crystal	symmetry	case	method	remark	surface energy per unit area [J/m²]
HfMoGe	Pnma	(001) facet, 8.3 Å film	HSE06	doubtful: it includes the strain energy of another functional's geometry	2.42
La2Cu2GeSn	P-6m2	(11-20) facet, 8.8 Å film	HSE06	doubtful: it includes the strain energy of another functional's geometry	1.19
Y6PtZn5	Cmmm	(010) facet, 7.4 Å film	HSE06	doubtful: it includes the strain energy of another functional's geometry	1.20
Ge6SiC	Cm	(010) facet, 7.5 Å film	GGA-PBEsol	-	0.79
IrNiO4	P2/c	(001) surface, 10.0 Å film	GGA-PBEsol	doubtful	1.32
ScPt2Zn2Ga2	R-3m	(0001) facet, 13.8 Å film	LDA	doubtful: it includes the strain energy of another functional's geometry	1.54
ZrCu3	P63/mmc	(10-10) surface, 9.7 Å film	optB88-vdW	doubtful: it includes the strain energy of another functional's geometry	1.82
Ag2Te3	Immm	(001) facet, 9.9 Å film	HISS	doubtful: it includes the strain energy of another functional's geometry	0.16
GaAl2N2P	P3m1	(11-20) surface, 5.0 Å film	r²SCAN	-	1.10
Rh5Cu	C2/m	(110) surface, 10.2 Å film	GGA-PBEsol	-	2.81
LaCuIrGe2	I-4m2	(100) surface, 6.3 Å film	SevenNet-0 (machine-learned potential)	-	0.79
La3PdGe3	Imm2	(100) facet, 10.6 Å film	r2SCAN+D3(BJ)-ATM	doubtful: it includes the strain energy of another functional's geometry	1.11
Ir2CoNi	I-4m2	(100) facet, 5.4 Å film	GGA-PBEsol	-	3.12
SrPdGa2	R-3m	(11-20) facet, 4.3 Å film	LDA	doubtful: it includes the strain energy of another functional's geometry	1.09
Zr3RhPd2Al3	P-62m	(10-10) surface, 12.4 Å film	GGA-PBEsol	-	2.10
PtPd5GeSi2	Amm2	(010) facet, 11.2 Å film	SevenNet-l3i5 (machine-learned potential)	-	1.22